First-principles data

4H-SiC (space group P6₃mc) in which Al replaces 6.25% of the Si atoms (3.0×10²¹ cm⁻³), periodic array of neutral dopants, site beside 4 C (hexagonal), at the undoped r2SCAN lattice, site symmetry 3m, no spin-orbit coupling
functional: HSE06 on r2SCAN geometries
remark: not checked against measurements; another form is close in energy, and other methods may prefer it
cell volume times rms matrix element of the dopant potential between valence states separated by 1.18 Å⁻¹ and lying 0.60 eV from the band edge: 78 eV Å³